First-principles data

| crystal | symmetry | system | theory | remark | result |
|---|---|---|---|---|---|
| Cd segregated to a substitutional site at the Σ5 (210)[001] STGB in fcc Al | - | cadmium at an areal density of one atom per 0.18 nm² of interface, tensile loading normal to the interface at 0 K, no transverse strain allowed, 32-site bicrystal with a minimum width of 4.0 Å and interfaces 15 Å apart | DFT-r2SCAN | not checked against measurements; usually a few % past an instability | ideal tensile strength σ_max (peak normal stress) 8.0 GPa |
| BAs | F-43m | in tension along [111], other stresses relaxed | DFT-PBEsol | the same calculation in r2SCAN missed its lab check | ideal tensile strength σ_ideal at the first Cauchy stress maximum 29.3 GPa |
| AlN | P6₃mc | ordered alloy with Mn substituting for 1 of 8 Al atoms, B4 parent lattice, cell formula Al₇MnN₈, cell symmetry P3m1, total charge 0, tensile axis [0001], uniaxial stress conditions | HSE06 on r²SCAN geometries | not checked against measurements; earlier instabilities weren't tested | ideal tensile strength estimated at the r2SCAN peak strain 39.0 GPa |
| MoSi2 | I4/mmm | C11b structure, under a constant hydrostatic pressure of 4 GPa, in tension along [100], other stresses relaxed, stress and strain counted from the hydrostatic state | DFT-PBEsol | not checked against measurements; in r2SCAN an instability sets in before the peak | ideal tensile strength σ_ideal at the first Cauchy stress maximum 38.4 GPa; nominal tensile strain at the stress maximum 15 % |
| Ti | P63/mmc | in tension along [2-1-10], other stresses relaxed | RPBE | the same calculation in r2SCAN missed its lab check; in r2SCAN the structure is unstable, or nearly so, even before it's strained; sensitive to the electronic smearing; earlier instabilities weren't tested | ideal tensile strength σ_ideal at the first Cauchy stress maximum 3.99 GPa |
| Ge | Fd-3m | ordered alloy with B on 1 of 16 Ge sites, neutral Ge15B cell of symmetry F-43m, in tension along [111], other stresses relaxed | HSE06 on r²SCAN geometries | not checked against measurements; a rough estimate, from a coarse k-mesh; earlier instabilities weren't tested | ideal tensile strength estimated at the r2SCAN peak strain 15.6 GPa |
| P at an interstitial site in the Σ3(111)[11̄0] symmetric tilt grain boundary of bcc W | - | phosphorus at an areal density of one atom per 0.17 nm² of interface, tensile loading normal to the interface at 0 K, no transverse strain allowed, 30-site bicrystal with a minimum width of 4.5 Å and interfaces 14 Å apart | DFT-PBEsol | not checked against measurements; a rearranged structure's, as its atoms slid first; usually a few % past an instability | ideal tensile strength σ_max (peak normal stress) 26.2 GPa |
| BN | F-43m | in tension along [110], other stresses relaxed | DFT-PBEsol | the same calculation in r2SCAN missed its lab check; in r2SCAN an instability sets in before the peak | ideal tensile strength σ_ideal at the first Cauchy stress maximum 89.4 GPa |